When HfY$_3$O (No. 221) is calculated with DFT (r2SCAN), the resistivity at 300 K is 56.0 μΩ cm. When platinum monogermanide (PtGe) (No. 129) is calculated with DFT (r2SCAN), the density is 13.85 g/cm³, the mean distance to the nearest neighbour is 2.519 Å, the lattice constant a is 3.567 Å, the lattice constant c is 5.046 Å and the mean distance from the Pt site to its 10 nearest neighbours is 2.790 Å. We ran rVV10+SOC on V$_3$TaS$_4$Se$_4$ (No. 156) and found that its density of states within about 0.4 eV of the Fermi level is 0.513 states/eV per atom, its largest spin moment on one atom is 0.931 μB and its largest orbital moment on one atom, in size is 0.007 μB. We ran rev-vdW-DF2 on ordered Ga$_{0.2}$In$_{0.8}$As (No. 8) and found that its theoretical band gap is 0.00 eV. As measured, Ga0.2In0.8As (alloy, F-43m) has a band gap of 0.51 eV (film, 300 K, direct, epitaxial single crystal on (100) GaAs, n = 1e17 to 1e18 cm-3, electroreflectance).